[r²SCAN] (100)-oriented spinel ZnSc2Se4 surface (remark: may be polar): surface energy = 0.6 J m⁻²